We ran PBE on orthorhombic Hg3PSb (#25) and found that its density of states within about 0.2 eV of the Fermi level is 0.344 states/eV per atom.